Simulation summary

With r2SCAN, we obtain for a neutral Pd interstitial in L12 LaPd3 [Pm-3m] (32-atom cell, Pd-rich) a formation energy of -0.05 eV.

With r2SCAN+D3(BJ), we obtain for a neutral P-on-As antisite (next to 3 Al and 1 In) in InAl2As2P [P3m1] (54-atom cell, from the pure elements) (remark: doubtful: it includes the strain energy of another functional's geometry) a formation energy of -0.07 eV.